Calculated properties

Crystal, Space group, System, Functional, Remark, Result
single interstitial Ag atom in a-HfO2, -, "most stable site in each amorphous cell, cell-averaged", DFT (r2SCAN), not checked against measurements; a learned potential made the glass; charge or spin leaves the guest in some cells, charge-state transition level (+1/+2) referenced to the VBM 0.22 eV
amorphous In-Zn mixed oxide with a molar In-to-Zn ratio of 2:1, -, "O atom (bonded to 4 In; 2.54 Å from the defect) at an O vacancy holding one H (charge -1; as H on metal; the missing O was bonded to 3 In; nearest metals In at 1.7 Å, In at 1.9 Å, In at 2.2 Å, In at 3.3 Å and In at 3.7 Å)", HSE06 on r²SCAN geometries, "such values missed their lab check; a learned potential made the glass; it may ionize in a larger cell; metals trap two of the electrons, and in HSE06 such forms are almost never as stable as charge +1", nuclear quadrupole coupling constant C_Q of ¹⁷O 1.77 MHz
amorphous In-Zn mixed oxide with a molar In-to-Zn ratio of 1:5, -, "Zn atom (bonded to 4 O at 1.93 to 2.04 Å), sample 5, generated by quenching, no defect introduced", DFT (r2SCAN), such values missed their lab check; a learned potential made the glass, QCC C_Q for Zn-67 28.6 MHz; quadrupole asymmetry parameter η 0.45
wurtzite AlN, -, "silicon substituting for aluminum complexed with an aluminum vacancy, charge -1, spin 1/2, about C1 symmetry, nucleus: Al with 4 N at 1.89 to 1.90 Å, 4.62 Å from the atom with the most spin", r²SCAN on HSE06 geometries, the isotropic part lacks core polarization, isotropic ²⁷Al HFCC 6.12 MHz; axial part b of the aluminum-27 hyperfine interaction (A∥ = A_iso + 2b) 1.14 MHz
amorphous Si3N4 surface with 4.3 F/nm² and 4.3 NH/nm², -, "etch step (*N)3SiF + H(g) → (*N)2SiF• + *NH (H• breaking the Si-N back bond, from the N side), site Si initially bonded to F (1.58 Å), N (1.73 Å), N (1.77 Å) and N (1.80 Å), breaking the 1.73 Å bond, 1.16 nm² cell", RPBE//r²SCAN+rVV10, "not checked against measurements; one patch of a glass that a learned potential made; one site of one small amorphous model; the surface is metastable, as it has a lower form", E_ads = E(surface + reactant) − E(surface) − E(reactant) -0.01 eV; reaction energy ΔE at the best site identified (product minus isolated reactants) -0.99 eV
the reaction CH3CH2CHC* → CH3CHCHC* + H* on Pt(111), -, -, r²SCAN+rVV10//rev-vdW-DF2, not checked against measurements, "reaction energy relative to isolated adsorbed species, without coadsorbate interactions -0.05 eV"
RuAl, Pm-3m, "randomly placed V atoms on Al sites, 2.8 per 100 lattice sites, or 6% of the Al sites, atoms at rest, averaged over directions", LDA + Kubo-Greenwood on PBEsol geometries, -, residual electrical resistivity 12.0 micro-ohm cm; residual resistivity per unit defect concentration 4.2 μΩ cm per % of sites
GaAl3P4, P-43m, "interstitial argon atom, ordered alloy", DD-RSH-CAM, the carriers may be the host's own; a lower state may be missing; this method missed its lab check, charge-state transition level (0/+2) referenced to the VBM 0.84 eV; charge-state transition level (0/+2) under the CBM 1.62 eV
α-Al2O3, -, "hafnium substituting for aluminum complexed with nitrogen substituting for oxygen, charge +1, spin 1/2, about C1 symmetry, nucleus: O with 4 Al at 1.85 to 2.02 Å, 2.62 Å from the atom with the most spin", PBEsol on HSE06 geometries, -, "isotropic part of the ¹⁷O hyperfine tensor -10.8 MHz; axial component of the ¹⁷O hyperfine tensor, (A∥ − A_iso)/2 -9.76 MHz; e²qQ/h for ¹⁷O 2.15 MHz; spin-up minus spin-down electron count in the atom's Voronoi cell 0.059 electrons"
Hf(CH3)2F2···Al(CH3)2F product complex formed by gas-phase ligand exchange between Hf(CH3)F3 and Al(CH3)3, -, singlet state, r²SCAN-D4//ωB97X-D3(BJ), not checked against measurements, enthalpy relative to the separated reactants at 298 K -125.9 kJ mol⁻¹
"amorphous mixed oxide of indium, gallium and zinc in the atomic proportions 5:1:6", -, "In atom (with a share of the trapped electrons; neighbours O at 2.10, 2.29 and 2.31 Å; nearest metal In at 3.26 Å; 1.68 Å from the defect) at an O vacancy with one H 3.2 Å away (charge -1; as H on metal; the missing O was bonded to 1 In, 1 Ga and 1 Zn; the metals nearest to the vacant site are In at 1.7 Å, In at 2.0 Å, In at 2.3 Å, Zn at 2.3 Å and Zn at 3.7 Å)", DFT (r2SCAN), "such values missed their lab check, which had only other elements; a learned potential made the glass; the structure isn't a minimum in HSE06; metals trap two of the electrons, and in HSE06 such forms are almost never as stable as charge +1", ¹¹⁵In C_Q -257 MHz; quadrupole asymmetry parameter η 0.77
gaseous InMe2(nPr), -, name: dimethyl(propyl)indium, binary-encounter-Bethe (BEB) theory on G0W0 levels//ωB97X-D3(BJ), not checked against measurements, electron-impact TICS at 70 eV 20.6 Å²; electron-impact TICS at 100 eV 19.9 Å²; electron-impact TICS at 200 eV 15.8 Å²; electron-impact TICS at 500 eV 9.33 Å²; electron-impact TICS at 1000 eV 5.68 Å²
"borosilicate glass (Si30B8O72 model, Si:B = 15:4)", -, "one N2 molecule, at one cell's bottleneck, in a ring of 8 Si, 2 B and 10 O atoms, centred 1.86 Å from the nearest atom of the undisturbed glass, closest contact N to O 2.54 Å", transition-state theory on r²SCAN+rVV10, not checked against measurements; the glass is a bond-switching model; uncertain by an order of magnitude or more; a real film may be far more permeable, "log_10 of the 200 °C dilute-gas permeability through that cell, expressed in mol s⁻¹ m⁻¹ Pa⁻¹ -26.9; log_10 of the 400 °C dilute-gas permeability through that cell, expressed in mol s⁻¹ m⁻¹ Pa⁻¹ -23.3; log_10 of the 900 °C dilute-gas permeability through that cell, expressed in mol s⁻¹ m⁻¹ Pa⁻¹ -19.5"
"aqueous conversion of [Cu(C6H18N4)(H2O)]²⁺ (square pyramidal, doublet, ligand bound by 4 amine N) to [Cu(C6H18N4)]²⁺ (square planar, doublet, ligand bound by 4 amine N)", -, "balanced by liquid water; ligand, in any protonation state: triethylenetetramine", PBE0-D3(BJ)/SMD//B3LYP-D4 with no outer waters, not checked against measurements, standard Gibbs free energy change at 25 °C 2.5 kJ mol⁻¹
unpassivated ZrN(100) surface, -, "etch step *NH2 + *NH → *N + NH3(g) (NH3 forming from NH2 and a neighbouring NH; once the site has reacted with 3 HF), cell area 1.36 nm²", RPBE//r²SCAN+rVV10, not checked against measurements; its electronic state is in doubt; other bonds change too; the initial surface may have a lower form, reaction energy to separated products at the most favourable site found 0.24 eV
BAs, F-43m, "substitutional Au on the B site at the As-core 30° Shockley partial, Burgers vector 1/6⟨112⟩, line along ⟨110⟩, glide plane (111), core structure: glide set, with its core atoms paired along the line, one defect per 13.5 Å of line", HSE06 on r²SCAN geometries, not checked against measurements, "stable q (core site, EF − EV = Eg/2) 0.00 e; most stable charge state in the bulk with the Fermi level at mid-gap -1 e; ε(0/-2) − E_VBM,bulk at the core 0.95 eV; bulk defect level (+1/0) above Ev 0.21 eV; bulk defect level (0/-1) above Ev 0.70 eV; bulk defect level (-1/-2) above Ev 1.36 eV"
monoclinic Ga2O3, -, "aluminum substituting for gallium complexed with lithium substituting for gallium, charge +1, spin 3/2, on the Ga site with 4 O at a mean 1.84 Å and the Ga site with 6 O at a mean 2.00 Å, about C1 symmetry, nucleus: Ga with 4 O at 1.82 to 1.89 Å, 3.64 Å from the atom with the most spin", hybrid DFT (HSE06), the ground state is unsure; the isotropic part lacks core polarization, smallest-magnitude principal value of the ⁶⁹Ga hyperfine tensor -25.4 MHz; middle principal value of A(⁶⁹Ga) by magnitude -26.4 MHz; gallium-69 hyperfine parameter along the principal axis of strongest coupling -26.8 MHz
amorphous SiO2 sandwiched between W(110) electrodes with 1.8 additional O atoms/nm², -, O atom (bonded to 2 Si at 1.63 Å and 1 La at 2.71 Å; bonded to the added La; 4.5 Å into the amorphous SiO2 from the electrode's outer plane) at La on Si's site (3.0 Å into the amorphous SiO2 from the electrode's outer plane) in a stack, LAK ΔSCF on r²SCAN geometries, "atoms' shifts narrowly missed their lab check; one small model of the interface; the stack has a lower, rebuilt form; includes a wider rearrangement of the stack; atoms move off their sites", "ΔBE (O 1s, same atom, with defect minus without) 0.76 eV"
otherwise H-covered Si(110), -, "reaction SnH3* + H* → SnH2* + H2(g) (elimination from an adsorbed fragment; the group's H leaves with the other site's H) at two bonded surface atoms (Si-SnH3 and Si-H), 1.25 nm² cell", r²SCAN+rVV10, the path's product lies well above the lowest, "net change over the step in the simulation cell's out-of-plane dipole (positive outwards, initial surface to final surface, any gas-phase product removed) 0.19 e Å"
amorphous In-Zn mixed oxide with a molar In-to-Zn ratio of 5:1, -, "O atom (bonded to 4 In; 2.99 Å from the defect) at interstitial H (charge +1; as a hydroxyl; nearest metals In at 2.6 Å, In at 2.8 Å, In at 2.9 Å, In at 2.9 Å and In at 3.1 Å)", HSE06 on r²SCAN geometries, such values missed their lab check; a learned potential made the glass, nuclear quadrupole coupling constant C_Q of ¹⁷O 3.59 MHz
"amorphous mixed oxide of indium, gallium and zinc in the atomic proportions 1:2:1", -, "O atom (bonded to 2 In and 2 Zn at 1.96 to 2.22 Å), sample 7, generated by quenching, no defect introduced", DFT (r2SCAN), such values missed their lab check; a learned potential made the glass, nuclear quadrupole coupling constant C_Q of ¹⁷O -1.88 MHz; quadrupole asymmetry parameter η 0.80
HfSiO4, I41/amd, "vanadium (V, which isn't a vacancy) on Hf's site, charge -2, spin 3/2, about C2v symmetry, nucleus: Hf with 8 O at 2.06 to 2.31 Å, 3.44 Å from the atom with the most spin, mean of 2 alike", PBEsol on HSE06 geometries, -, spin-up minus spin-down electron count in the atom's Voronoi cell 0.011 electrons
monoclinic ZrO2, -, "gallium substituting for zirconium complexed with an oxygen vacancy, charge +2, spin 1/2, on the O site with 3 Zr at a mean 2.09 Å, about C1 symmetry, nucleus: Zr with 7 O at 2.04 to 2.28 Å, 4.7 Å from the atom with the most spin", PBEsol on HSE06 geometries, the isotropic part is numerically unsure by about 3 MHz; the isotropic part lacks core polarization, isotropic ⁹¹Zr HFCC -2.66 MHz
amorphous HfO2/amorphous Al2O3 heterostructure, -, O atom (bonded to 2 Al at 1.70 to 1.76 Å with an angle of 145°; 4.4 Å from the defect's centre; 5.5 Å into the amorphous Al2O3 from the other interface) at an O vacancy (charge 0; 4.2 Å into the amorphous Al2O3 from the interface) in a stack, r²SCAN ΔSCF on HSE06 geometries, atoms' shifts narrowly missed their lab check; one small model of the interface; not converged with the cell's size, O 1s core-level shift with respect to the mean binding energy in the interior of a-Al2O3 without the defect -0.71 eV
H-terminated Ge(111), -, "reaction Si2Cl6(g) + H* → SiCl3* + SiHCl3(g) (exchange with a surface group; the two bonds swap partners) at a surface Ge atom, surface supercell of 1.25 nm²", HSE06-D3(BJ)//r²SCAN+rVV10 with a ωB97M-V cluster correction, not checked against measurements, "adsorption energy before reaction, E(adsorbed) − E(separated) -0.47 eV; reaction energy after desorption of the gaseous product, relative to the separated reactants -0.82 eV; product-complex energy relative to the separated reactants (products adsorbed, not yet desorbed) -1.25 eV; desorption energy E_des (gaseous product) 0.43 eV"
CCHN adsorbed on the Co/Si-terminated CoSi2(110) surface, -, -, rev-vdW-DF2, -, net Bader charge of the adsorbate -2.25 e; ΔΦ (after minus before adsorption) at one adsorbate per 1.21 nm² -0.04 eV; top harmonic vibrational frequency of the adsorbed species 2994 cm⁻¹
unmodified rhodium (111), -, "ordered monolayer of the amine C8H19N (R-NH2 → RNH2*, R = octyl), molecules packed at 5.36 per nm², 1 to a cell", optB88-vdW on rev-vdW-DF2 geometries, not checked against measurements, energy of reaction per attached molecule starting from the unfunctionalised substrate and the gas (negative if downhill) -1.80 eV
4H-SiC, P63mc, "S on C's site next to interstitial N, on the hexagonal site of C, net spin 0 μB at charge +1 and 1 μB at charge 0, in a metastable form at charge 0", HISS, one charge is never the lowest (negative U); such values missed their lab check, "vertical excitation energy from the defect level to the CBM, initial charge state 0 1.09 eV; vertical emission energy for radiative hole capture at charge state 0 2.59 eV"
a 2-atom Zn cluster on monolayer MoS2, -, lowest flat-lying form, r²SCAN+rVV10, -, shortest Zn-Zn distance in the cluster 2.69 Å; min. distance to a surface sulfur atom 3.00 Å; cluster charge by Bader (QTAIM) partitioning 0.28 e; sum of the Hirshfeld spin moments of the cluster atoms 0.0 Bohr magnetons; energy to detach the cluster from the support with its shape held frozen (positive if bound) 0.58 eV
SiO2 on biaxially strained Si0.75Ge0.25(110) (in-plane lattice constant of Si), -, "Si dangling bond (backed by three Si, a centre of the Pb family) near the interface, 0.7 Å into the Si0.75Ge0.25 from interface 2, total charge 0, reaction: Si-H + H2O → Si-OH + H2", HISS, one path at one site in one model; the bonds that change differ from those named; the reactants have a lower arrangement; not checked against measurements, ΔE‡ (forward) 1.42 eV
hydroxylated hexagonal La2O3(0001) with 10.0 × 10¹⁴ OH per cm², -, "band of the symmetric Hf-O stretch of O bonded to Hf and three La (mixed with the La-O stretch of O bonded to Hf and three La; one mode per cell) at the reacting site after the step O-H* + O-HfCl3* → (O)2HfCl2* + HCl (earlier: HfCl4 binds at O-H and loses Cl as HCl), simulation cell of 1.2 nm²", DFT-PBEsol, one of several forms of this termination; the product may have lower forms, average interatomic distance in the bonds that stretch 2.008 Å
non-crystalline Hf2Si2O5N2, -, "reaction Si-O + HCl → Si-Cl + H-O of one molecule with one Si-O bond, at one Si–O–Si linkage of 176°, 1.61 Å breaking bond selected for a low-energy saddle point, target Si bonded to 3 O and 1 N, leaving O to 2 Si", rev-vdW-DF2 on r²SCAN+rVV10 geometries, "barely checked against measurements; a learned potential made the glass; probably about 0.2 eV too low, to judge by coupled cluster on molecules; the search is unsure in glasses with a metal; the attacked bond doesn't fully break; a higher saddle may lie on the way", ETS (vs. free gas + empty glass) 0.97 eV